Simulation summary

C4Ge3Si7 (R3m) (at 0.5 GPa) was studied in LDA, where its computed VBM–CBM gap equals 0.00 eV. Within MACE-MPA-0 (machine-learned potential), O4SiSn (P2) (-1.6% biaxial strain in the (100) plane) is found to have an E_strained − E_unstrained of 1.390 meV atom⁻¹ and an average in-plane stress (tensile positive) of -0.938 GPa. the gadolinium yttrium telluride GdYTe2 (P-6m2) was studied in SevenNet-l3i5 (machine-learned potential) (remark: without LO-TO splitting), where its maximum zone-center phonon frequency (no LO-TO splitting) equals 149 1/cm. Co2GeSi (P21) (+1.5% shear strain between [001] and [010]) was studied in r2SCAN, where its computed VBM–CBM gap equals 0.00 eV.